DFT results

Crystal  Symmetry  Method  Remark  Excess enthalpy over a mechanical mixture of F-43m ZnTe and F-43m CdTe [meV atom⁻¹]
ZnCd3Te4  P-43m  r²SCAN  doubtful: it includes the strain energy of another functional's geometry  7.788